Simulation summary

When Gd2H4Te [R-3m] is calculated with DFT-r2SCAN, the field gradient Vzz (Gd) is 5.48 ×10²¹ V/m², the field gradient's asymmetry (Gd) is 0.02, the quadrupole coupling size (Gd) is 168 MHz, the highest NQR line (Gd) is 84.2 MHz, the field gradient Vzz (Te) is 9.72 ×10²¹ V/m² and the field gradient's asymmetry (Te) is 0.01. We ran DFT-r2SCAN on Zr2NbGa [P4/mmm] and found that its permittivity at 633 nm (ε1) is -1.9 and its permittivity at 633 nm (ε2) is 24. When chromium(III) vanadate (CrVO4) [P2/c] is calculated with r2SCAN+U shifted to the HSE06 gap, the refractive index at 589 nm (along b) is 2.97, the refractive index at 589 nm (at 40° from c) is 3.14 and the refractive index at 589 nm (at 40° from a) is 3.40. We ran r2SCAN+rVV10 on ordered AlSb0.5As0.5 [I-42d] and found that its energy above hull is 19 meV/atom, its cohesive energy is 3.74 eV/atom, its density is 4.04 g/cm³ and its formation energy with spin-orbit coupling is -0.403 eV/atom.